Simulation summary

According to HSE06, VMnAl [I4mm] has a formation energy of 0.20 eV per atom.
According to PET-OMat-S (machine-learned potential), CoFe7 [Fm-3m] has a formation energy of 0.09 eV per atom.
At the HSE06 level, AgCu2 [Immm] (remark: doubtful: it includes the strain energy of another functional's geometry) shows a formation energy of 0.09 eV per atom.
At the r2SCAN level, HfZrPb [P4/nmm] shows a formation energy of -0.23 eV per atom.
At the vdW-DF-cx level, Sb4Se3 [R-3m] (remark: doubtful: it includes the strain energy of another functional's geometry) shows a formation energy of -0.20 eV per atom.
According to r2SCAN, YZr5Al4 [P4/mmm] has a formation energy of -0.34 eV per atom.
At the MACE-MPA-0 (machine-learned potential) level, ScCuS2 [R3m] shows a formation energy of -1.27 eV per atom.
According to r²SCAN+SOC, CsK2TlCl4 [P2/m] has a formation energy of -1.94 eV per atom.